DFT results

crystal  case  functional  remark  result
Mn-doped Σ5 (001) twist grain boundary of fcc Rh  substituting for Rh, 1.38 solute atoms per nm²  LDA + Landauer transport  the same calculation in r2SCAN missed its lab check on pure metals' clean boundaries; what a magnetic solute adds depends strongly on the functional; may not be converged  change in specific resistance relative to the clean grain boundary 0.033 fΩ m²; resistance-area product 0.453 fΩ m²; electron reflection coefficient R (mean) 51.8 %; area-normalised Landauer conductance, G/A 1.142 ×10¹⁵ S/m²
F at the Σ9 (221)[1-10] symmetric tilt grain boundary in fcc Cu  substituting for Cu, 5.21 solute atoms per nm²  PBEsol + Landauer transport  the same calculation in r2SCAN missed its lab check on pure metals' clean boundaries; the solute changed the boundary's structure  change in specific resistance relative to the clean grain boundary 0.5 fΩ m²; resistance-area product 0.746 fΩ m²; electron reflection coefficient R (mean) 46.0 %; area-normalised Landauer conductance, G/A 0.6166 ×10¹⁵ S/m²
Mg at the Σ3 (112)[1-10] symmetric tilt grain boundary (coherent twin) in bcc Mo  substituting for Mo, 8.22 solute atoms per nm²  r2SCAN + Landauer transport  this method missed its lab check on pure metals' clean boundaries; the solute hardly binds there; the solute's site lies off the boundary plane; the solute changed the boundary's structure; may not be converged  change in specific resistance relative to the clean grain boundary 0.396 fΩ m²; resistance-area product 1.06 fΩ m²; electron reflection coefficient R (mean) 55.9 %; area-normalised Landauer conductance, G/A 0.5292 ×10¹⁵ S/m²
RuAl (CsCl structure) Σ3 (111)[1-10] STGB containing Al substituted for Ru  6.49 solute atoms per nm²  PBEsol + Landauer transport  the same calculation in r2SCAN missed its lab check on pure metals' clean boundaries; may not be converged  change in specific resistance relative to the clean grain boundary 1.02 fΩ m²; resistance-area product 2.52 fΩ m²; electron reflection coefficient R (mean) 77.7 %; area-normalised Landauer conductance, G/A 0.3086 ×10¹⁵ S/m²
W at the (10-13)[1-210] symmetric tilt grain boundary in hcp Ru  substituting for Ru, 2.25 solute atoms per nm²  r2SCAN + Landauer transport  this method missed its lab check on pure metals' clean boundaries; may not be converged  change in specific resistance relative to the clean grain boundary 0.061 fΩ m²; resistance-area product 0.379 fΩ m²; electron reflection coefficient R (mean) 40.0 %; area-normalised Landauer conductance, G/A 1.055 ×10¹⁵ S/m²
Ta substituting for Al at the Σ5 (310)[001] symmetric tilt grain boundary in CsCl-type NiAl  1.29 solute atoms per nm²  PBEsol + Landauer transport  the same calculation in r2SCAN missed its lab check on pure metals' clean boundaries; may not be converged  change in specific resistance relative to the clean grain boundary 0.234 fΩ m²; resistance-area product 0.790 fΩ m²; electron reflection coefficient R (mean) 44.3 %; area-normalised Landauer conductance, G/A 0.5605 ×10¹⁵ S/m²
(111) twin boundary in MnP-type NiSi with interstitial carbon  0.88 solute atoms per nm²  r2SCAN + Landauer transport  this method missed its lab check on pure metals' clean boundaries; may not be converged  change in specific resistance relative to the clean grain boundary -0.070 fΩ m²; resistance-area product 1.48 fΩ m²; electron reflection coefficient R (mean) 47.6 %; area-normalised Landauer conductance, G/A 0.3210 ×10¹⁵ S/m²
Si substituting for Ti at the asymmetric 82° grain boundary (-1 3 -2)/(-1 0 1) in C54 TiSi2  lowest arrangement found, 4.97 antisite atoms per nm², with a the shortest axis and c the longest  PBEsol + Landauer transport  the same calculation in r2SCAN missed its lab check on pure metals' clean boundaries; includes any change in the boundary's own structure  change in specific resistance relative to the clean grain boundary 0.51 fΩ m²
Cl substituting for Al at the Σ11 (113)[1-10] symmetric tilt grain boundary in L12 Al3Sc  0.9 solute atoms per nm²  PBEsol + Landauer transport  the same calculation in r2SCAN missed its lab check on pure metals' clean boundaries; may not be converged  change in specific resistance relative to the clean grain boundary 0.040 fΩ m²; resistance-area product 1.76 fΩ m²; electron reflection coefficient R (mean) 50.3 %; area-normalised Landauer conductance, G/A 0.2859 ×10¹⁵ S/m²
fcc Ir Σ7(321)[-111] symmetric tilt GB with C solute  interstitial, 1.21 solute atoms per nm²  r2SCAN + Landauer transport  this method missed its lab check on pure metals' clean boundaries; may not be converged  change in specific resistance relative to the clean grain boundary -0.063 fΩ m²; resistance-area product 0.692 fΩ m²; electron reflection coefficient R (mean) 58.1 %; area-normalised Landauer conductance, G/A 0.8389 ×10¹⁵ S/m²
Si substituting for Co at the asymmetric 61.9° grain boundary (1 -5 5)/(-7 -1 1) (Σ17) in fluorite CoSi2  lowest arrangement found, 7.93 antisite atoms per nm²  PBEsol + Landauer transport  the same calculation in r2SCAN missed its lab check on pure metals' clean boundaries; includes any change in the boundary's own structure; a lower structure may exist; may depend on the cell's size; may not be converged  change in specific resistance relative to the clean grain boundary -0.2 fΩ m²
interstitial oxygen in the asymmetric (-5 -3 4)/(-3 2 1) boundary with 31° misorientation in θ-phase CuAl2  site ranked 63 of 88 from the most stable by a learned potential, 0.91 solute atoms per nm²  LAK + Landauer transport  the same calculation in r2SCAN missed its lab check on pure metals' clean boundaries  change in specific resistance relative to the clean grain boundary 0.116 fΩ m²; resistance-area product 1.15 fΩ m²; mean reflection coefficient for electrons arriving from the (-5 -3 4) grain 52.4 %; mean reflection coefficient for electrons arriving from the (-3 2 1) grain 50.9 %; area-normalised Landauer conductance, G/A 0.4492 ×10¹⁵ S/m²
interstitial O at the asymmetric 35.4° grain boundary (1 -4 1)/(-11 -4 5) (Σ27) in bcc W  site ranked 2 of 88 from the most stable by a learned potential, 0.78 solute atoms per nm²  PBEsol + Landauer transport  the same calculation in r2SCAN missed its lab check on pure metals' clean boundaries; the solute changed the boundary's structure  change in specific resistance relative to the clean grain boundary 0.089 fΩ m²; resistance-area product 1.45 fΩ m²; mean reflection coefficient for electrons arriving from the (1 -4 1) grain 58.1 %; mean reflection coefficient for electrons arriving from the (-11 -4 5) grain 57.3 %; area-normalised Landauer conductance, G/A 0.3970 ×10¹⁵ S/m²